Task: estimate the r2SCAN+rVV10 result for NiCs₂P₂S₆ (P2₁/c) (calculated at 300 K).
Answer: lattice contribution to the thermal conductivity parallel to a 1.8 W/(m K), κ_ph ∥ b 0.69 W/(m K) and κ_lat (c axis) 1.0 W/(m K)

Q: What does r2SCAN+SOC give for In2Se3 (Cc) (remark: The undoped crystal's own electrons and holes change the coefficient by 10 μV/K or more up to 10¹⁸ per cm³ at 900 K, and the second set's often at heavier doping and lower temperature too. Those values hang on the gap, and on giving electrons and holes the same relaxation time. r2SCAN usually makes a gap too narrow. HSE06 gives these bands a gap of 1.43 eV)?
A: The ratio of electrical conductivity to relaxation time at 600 K without doping is 0.00026 ×10¹⁸ per Ω m s and the ratio of electrical conductivity to relaxation time at 900 K without doping is 0.013 ×10¹⁸ per Ω m s.

Q: What does r2SCAN meta-GGA give for Ca₄Si₂O₇F₂ (P2₁/c)?
A: The F_vib(50 K) is 73 meV atom⁻¹, the F_vib(100 K) is 72 meV atom⁻¹, the F_vib(200 K) is 63 meV atom⁻¹, the F_vib(298 K) is 47 meV atom⁻¹, the F_vib(600 K) is -37 meV atom⁻¹ and the F_vib(1000 K) is -203 meV atom⁻¹.

Q: What does r2SCAN meta-GGA give for L10 ZnPt (P4/mmm)?
A: The TCR at 300 K is 0.35 % per K, the volume resistivity at 77 K is 0.60 μΩ·cm, the 8 nm wire resistivity at 300 K along the best of three axes is 12 μΩ·cm, the current-weighted carrier mean free path ℓ (300 K) is 37 nm, the τ_Drude (300 K) is 27 fs and the electronic part of the thermal conductivity at 300 K derived from the electrical resistivity via the W–F law is 230 W/(m K).